Simulation summary

- clean m-HfO2(-111), surface Hf atom (bonded to 6 O, and to O of the adsorbate; 1.3 Å below the adsorbate-free surface's top heavy atom) beside intact adsorbed EtCOOH, coverage 0.76 per nm²: r2SCAN ΔSCF on r2SCAN+rVV10 geometries (remark: its lab check passed, but had no case like this; at best metastable, as a reacted form is lower; a bond of the surface opens; less sure for a transition metal in a compound) Hf 4f7/2 CLS relative to the substrate component 0.10 eV, initial-state Hf 4f7/2 chemical shift referenced to the substrate signal -0.03 eV, ΔBE_final(Hf 4f7/2) vs. substrate peak 0.13 eV